First-principles data

Crystal  Symmetry  System  Functional  Remark  Result
uncoated W2N(001) in the tetragonal β-Mo2N structure type  -  ordered monolayer of the thiol C8H18S (R-SH → RS* + ½ H2, R = octyl), 3.64 molecules per nm², 2 per cell  rev-vdW-DF2  not checked against measurements; the uncoated surface has a lower, rebuilt form  energy change per molecule on reaction of the gas with the uncoated surface (negative if energy is released) -2.81 eV; area-normalized reaction energy with respect to the uncoated substrate and the vapor (negative values favorable) -10.2 eV/nm²
Si(100)-(2×1) with one Si–OH and one Si–H on every dimer (same-side OH ordering along the row)  -  reaction O-H* + O-AlMe(OiPr)* → (O)2Al(OiPr)* + CH4 (later ligand exchange; following O-H* + AlMe2(OiPr) → O-AlMe(OiPr)* + CH4; the grafted Al is bonded to one O and one OH of the surface), 1.18 nm² cell  r2SCAN+rVV10  -  ΔZPE of the activation barrier -0.11 eV; ZPVE correction to the reaction energy to the separated products -0.03 eV
Ru  P63/mmc  in shear on (11-22) along [-1-123], other stresses relaxed  r²SCAN  -  interatomic distance of the Ru-Ru neighbours stretched most by the load at 0% strain in shear 2.641 Å; interatomic distance of the Ru-Ru neighbours stretched most by the load at 1.4% strain in shear 2.655 Å; interatomic distance of the Ru-Ru neighbours stretched most by the load at 3.5% strain in shear 2.679 Å; interatomic distance of the Ru-Ru neighbours stretched most by the load at 7% strain in shear 2.724 Å
oxygen vacancy in amorphous indium–gallium–tin oxide (In:Ga:Sn atomic ratio 1:1:1)  -  -  HSE  a learned potential made the glass; not checked against measurements  site-to-site standard deviation of the minimum single-hop vacancy migration barrier, q = +2 0.39 eV
gaseous FeOF  -  name: fluorooxoiron  G0W0@ωB97X-D3(BJ)//ωB97X-D3(BJ)  not checked against measurements; a ground state's spin is unsure  vertical ionization energy from occupied level 7 (counted from the HOMO, degenerate levels as one) 16.4 eV; vertical ionization energy from occupied level 8 (counted from the HOMO, degenerate levels as one) 16.5 eV; vertical ionization energy from occupied level 9 (counted from the HOMO, degenerate levels as one) 16.7 eV; vertical ionization energy from occupied level 10 (counted from the HOMO, degenerate levels as one) 27.5 eV; vertical ionization energy from occupied level 11 (counted from the HOMO, degenerate levels as one) 29.3 eV; vertical ionization energy from occupied level 12 (counted from the HOMO, degenerate levels as one) 35.3 eV
wurtzite-phase Al0.86Sc0.14N (0001) layer between two grounded Mo-terminated MoN (0001) contacts  -  8 cation planes thick, ordered alloy with zigzag chains of the rarer cation, NiAs-type MoN strained to fit the film, abrupt single-domain model, planes counted from the interface that the polarization points away from  r2SCAN+rVV10  not checked against measurements  Fermi-level density of states of cation layer 7 0.011 per eV per cation; Fermi-level density of states of cation layer 8 0.041 per eV per cation
tetragonal ordered Ga0.5Al0.5Sb  #115  Ge_Al, an ordered alloy, with the pure elements as reservoirs  HSE  not checked against measurements  formation energy with the Fermi level at midgap 1.04 eV; stable charge state q at midgap E_F 1 e; formation energy at the VBM for charge state +1 0.49 eV
a shorted capacitor of wurtzite AlN (0001) between Pt(111) electrodes  -  8 cation planes thick, fcc Pt strained to fit the film, single domain, with 1/3 O added for each outermost cation at its top interface, polarized away from the top interface  r2SCAN+rVV10  not checked against measurements; an electrode reconstructed; an interface reacted  film-center-to-bulk ratio of out-of-plane polarization 100 %
(001)-oriented polar orthorhombic Hf0.5Zr0.5O2 (space group Pca2_1) between short-circuited titanium-terminated TiN(111) electrodes  -  8 cation planes thick, ordered alloy, rock-salt TiN strained to fit the film, single domain, polarization counted from cubic fluorite, with Ga in place of all the outermost cations and 1/2 O removed for each outermost cation at its top interface, polarized away from the top interface  LDA on r2SCAN+rVV10 geometries  not checked against measurements; an interface reacted; the film became distorted at an interface  out-of-plane E-field in the film (negative if depolarizing) -9.6 MV/cm
bare monoclinic-phase ZrO2 (-111) substrate  -  surface Zr atom (bonded to 6 O and H; 0.9 Å below the adsorbate-free surface's top heavy atom) beside intact adsorbed SiH2(NEt2)2, coverage 0.75 per nm²  HSE06 ΔSCF on r2SCAN+rVV10 geometries  its lab check passed, but had no case like this; less sure for a transition metal in a compound  Zr 3d5/2 chemical shift referenced to the substrate's own Zr 3d5/2 line -0.32 eV
amorphous In-Ga oxide (In:Ga = 2:1)  -  O atom (bonded to 3 In and 1 Ga; 3.30 Å from the defect) at an O vacancy holding two H (charge +2; as one H on metal and a hydroxyl; the missing O was bonded to 2 In and 2 Ga; nearest metals Ga at 1.9 Å, In at 2.2 Å, In at 2.3 Å, Ga at 3.3 Å and Ga at 3.5 Å)  r²SCAN  not checked against measurements; a learned potential made the glass; without the cell's charged background, about 0.2 eV higher per unit of positive charge; with the core hole its sign may differ  O 1s binding energy shift in the initial-state approximation, relative to the O mean in the pristine film 0.32 eV; initial-state O 1s core-level shift (CLS) from the same atom's binding energy in the pristine structure 0.13 eV
the reaction SiHCl3* → SiCl3* + H* on Si-terminated NbSi2(10-12) precovered with 9.1 Cl per nm²  -  1.53 nm² cell  harmonic transition-state theory on rev-vdW-DF2  this method missed its lab check on clean surfaces' barriers; the layer has a lower arrangement that the search missed; the surface itself rearranges; counts from the reactant's rearranged layer; the top may be too high, as its layer is in a higher form than the reactant's; the search may have missed a lower arrangement of the layer; may include a further rebuilding of the surface; may be too fast, as any rise to the separated fragments isn't counted  common logarithm of the reaction probability per surface collision from the gas phase at 300 °C, layer blocking not included -15.7
perovskite BaTiO3 with 1 Na for Ba and 1 Ta for Ti in 8 formula units  -  one quasi-random cell, stress-free, space group Cm, pseudocubic axes a ≤ b ≤ c  r2SCAN+rVV10  not checked against measurements; includes local shifts around the defects  mean Ti polar displacement ⟨u_a⟩ 0.104 Å; mean polar off-centring of titanium along the b axis 0.104 Å; mean polar off-centring of titanium along the c axis 0.101 Å
all-amorphous HfO2-on-In2O3 stack  -  Hf atom (bonded to 6 O at 2.11 to 2.23 Å and 1 F at 2.11 Å; bonded to the added F; 5.2 Å into the amorphous HfO2 from the interface) at an O vacancy with added F (charge +1; 5.5 Å into the amorphous HfO2 from the interface) in a stack  HSE  one small model of the interface  ground-state intrinsic atomic orbital (IAO) charge on the hafnium atom 1.62 e
step Ir(acac)3* → Ir(CH3C(O)CC(CH3)O)(acac)2* + H* on the (211) face of iridium precovered by 5.5 CH3 adsorbates per nm²  -  1.82 nm² cell, acac: acetylacetonate  harmonic transition-state theory on optB88-vdW//rev-vdW-DF2  the same calculation in rev-vdW-DF2 missed its lab check on clean surfaces' barriers; any barrier to entering the layer is left out; may be too fast, as any rise to the separated fragments isn't counted  common logarithm of the reaction probability per surface collision from the gas phase at 300 °C, layer blocking not included -4.8
amorphous oxide of Ga and Zn in the atomic ratio 1:5  -  O atom (bonded to 1 Ga and 3 Zn; 3.36 Å from the defect) at interstitial H (charge +1; as a hydroxyl; nearest metals Zn at 2.5 Å, Ga at 2.5 Å, Zn at 2.5 Å, Zn at 2.6 Å and Zn at 2.7 Å)  r²SCAN  such values missed their lab check; a learned potential made the glass  C_Q(¹⁷O) 1.42 MHz; EFG asymmetry parameter η 0.09
amorphous In-Ga-Zn oxide (In:Ga:Zn = 3:1:1)  -  11 non-hydroxyl O atoms (those within 4 Å of the defect) at interstitial H (charge -1; as a hydroxyl; nearest metals Zn at 2.5 Å, Ga at 2.7 Å, In at 2.7 Å, Zn at 2.7 Å and In at 2.9 Å)  r²SCAN  not checked against measurements; a learned potential made the glass; it may ionize in a larger cell; metals trap two of the electrons, and in HSE06 such forms are almost never as stable as charge +1; without the cell's charged background, about 0.2 eV higher per unit of positive charge  average defect-induced change in the initial-state O 1s binding energy of the same atoms -0.02 eV
amorphous multicomponent oxide with In, Ga and Zn cations in a mole ratio of 2:1:3  -  O atom (bonded to 1 Ga and 2 Zn; to 2 In and 1 Zn without the defect; 2.71 Å from the defect) at interstitial H (charge -1; as a hydroxyl; nearest metals Zn at 2.3 Å, Zn at 2.4 Å, Zn at 2.5 Å, Zn at 2.6 Å and In at 2.8 Å)  LAK on r2SCAN geometries  such values missed their lab check; a learned potential made the glass; metals trap two of the electrons, and in HSE06 such forms are almost never as stable as charge +1; includes a lasting rearrangement of the glass  C_Q(¹⁷O) -2.86 MHz
reaction Mo(N(CH3)2)* → Mo* + N(CH3)2* on Mo/Si-terminated tetragonal MoSi2(110)  -  -  harmonic transition-state theory on rev-vdW-DF2  this method missed its lab check on barriers  log10(k_f/s⁻¹) at 200 °C 1.7; log10(k_f/s⁻¹) at 300 °C 3.5; log10(k_f/s⁻¹) at 400 °C 4.8; common logarithm of the rate constant of the back reaction in s⁻¹ per site, at 300 °C and unit coverages 8.6
m-HfO2  -  W_i, in its lowest form at each charge  HSE  not checked against measurements  lowest principal elastic dipole moment at charge +2 and E_F = E_v (positive sign: defect expands the lattice) 8.8 eV; intermediate principal value of the elastic dipole tensor (positive = expansive) for charge state +2, Fermi level at the VBM 21.8 eV; largest eigenvalue of the defect force-dipole tensor at charge +2, with the Fermi level at the valence band edge (positive when the defect expands the lattice) 22.8 eV
layered hexagonal (held flat) Al0.75Sc0.25N with Si on 6.25% of the cation sites and compensating vacancies on 2.08% of the cation sites  -  clamped to the wurtzite phase's (0001) plane at -3% biaxial strain, one quasi-random Al32Sc12Si3N48 cell  r2SCAN+rVV10  -  volume per cation site 19.84 Å³; c/a 1.514; mean biaxial stress (tension positive) -42.5 GPa
N_O near the a-HfO2/a-InGa3Zn2O8 interface  -  2.3 Å into the amorphous InGa3Zn2O8 from interface 1  TASK  one site in one model; includes a wider rearrangement of the stack; its depth differs with its charge; the same calculation in HSE06 missed its lab check  +4/+1 trap level above the valence band edge of amorphous InGa3Zn2O8 1.40 eV; +4/0 trap level above the valence band edge of amorphous InGa3Zn2O8 1.34 eV
Mo  Im-3m  cleavage through a sheet of Bi on Mo sites in the (100) plane, 2.52 Bi per nm² or 1 per 4 primitive cells of the plane, neutral cell, cut between atomic planes 1.58 Å apart  r2SCAN+rVV10 on r2SCAN geometries  not checked against measurements; r2SCAN probably overstates the clean faces' magnetism  relaxed cleavage energy (sum over both faces) 5.67 J/m²
clean Co(0001)  -  surface Co atom (bonded to H and 9 Co, and to N of the adsorbate; 0.2 Å above the adsorbate-free surface's top heavy atom) beside the adsorbed product of the step NH3 → NH2* + H* (NH3 dissociates at a bond to H), coverage 1.19 per nm²  RPBE ΔSCF on r2SCAN+rVV10 geometries  its calibration, in a metal, may not carry over; the product may have lower forms; about the mean of a spin-split line  Co 2p3/2 BE (vs. E_F, one-point calibration to experiment) 778.22 eV